Computed values

With DFT (r2SCAN), we obtain for a neutral Ni-on-Cu antisite in Ru2NiCu (P2/m) (32-atom cell) a mean outward shift of the defect site's first shell of neighbours of -0.017 Å and a largest shift of a host atom of 0.045 Å. With hybrid DFT (HSE06), we obtain for the neutral point defect Cu_Sn (5-fold site) in Au₂CuSn₄ (C2/m) (28-atom cell) a density of states within about 0.4 eV of the Fermi level of 0.336 states/eV per atom.